Computed values

amorphous-phase InGaZnO₄, O atom (bonded to 2 In, 1 Ga and 1 Zn; 3.39 Å from the defect) (the higher in coupling of 2 such) at an O vacancy (charge 0; the missing O was bonded to 1 In, 1 Ga and 2 Zn; nearest metals In at 1.7 Å, Zn at 1.9 Å, Zn at 2.1 Å, Ga at 2.6 Å and In at 3.3 Å); HSE06 on r2SCAN geometries (remark: such values missed their lab check; a learned potential made the glass); C_Q(¹⁷O): 2.85 MHz